{"compound": "HfZrTeSe", "space_group": "Pm, #6", "system": "(2,2) superlattice", "method": "DFT (r2SCAN)", "density of states within about 0.4 eV of the Fermi level [states/eV per atom]": 0.361}
{"compound": "VPd2Pt2", "space_group": "P4/m, #83", "system": "(1,1) superlattice", "method": "MS-B86bl", "density of states within about 0.4 eV of the Fermi level [states/eV per atom]": 1.091}
{"compound": "ordered BaMg0.75Cd0.25", "space_group": "Im-3m, #229", "method": "mBEEF", "density of states within about 0.4 eV of the Fermi level [states/eV per atom]": 0.928}
{"compound": "CuAsSe", "space_group": "Pnma, #62", "method": "AM05", "density of states within about 0.4 eV of the Fermi level [states/eV per atom]": 0.132}
{"compound": "Mo4Rh2CoNi", "space_group": "Pmm2", "system": "1 + 1 superlattice", "method": "DFT (r2SCAN)", "remark": "doubtful: the average over energy may be far from the value at the Fermi level itself, and can even change the other way", "density of states within about 0.4 eV of the Fermi level [states/eV per atom]": 0.757}
{"compound": "AgBi", "space_group": "Pmma", "method": "DFT (LDA)", "density of states within about 0.4 eV of the Fermi level [states/eV per atom]": 0.421}
{"compound": "Ta4MoWFe2", "space_group": "P4/mmm", "system": "1 + 1 superlattice", "method": "HSE12s", "density of states within about 0.4 eV of the Fermi level [states/eV per atom]": 0.644, "spin polarisation near the Fermi level [%]": 5.60, "largest spin moment on one atom [μB]": 2.903}
{"compound": "CeSeBr", "space_group": "P4/nmm, #129", "method": "PBEsol+U", "density of states within about 0.4 eV of the Fermi level [states/eV per atom]": 0.929, "spin polarisation near the Fermi level [%]": 98.61, "largest spin moment on one atom [μB]": 0.981}
{"compound": "Sc3TiNiPt", "space_group": "P4/mmm", "system": "1 + 1 superlattice", "method": "AM05", "density of states within about 0.4 eV of the Fermi level [states/eV per atom]": 0.991, "largest spin moment on one atom [μB]": 0.000}
{"compound": "Ba2FeRuO6", "space_group": "Fm-3m, #225", "method": "OFR2", "density of states within about 0.4 eV of the Fermi level [states/eV per atom]": 0.461, "spin polarisation near the Fermi level [%]": 53.64, "largest spin moment on one atom [μB]": 3.857}
{"compound": "Ta4Al3Si3", "space_group": "P2/m, #10", "system": "(1,1) superlattice", "method": "LAK", "density of states within about 0.4 eV of the Fermi level [states/eV per atom]": 0.414}
{"compound": "HfI2Cl", "space_group": "Ama2, #40", "method": "rev-vdW-DF2", "remark": "doubtful", "density of states within about 0.4 eV of the Fermi level [states/eV per atom]": 0.501}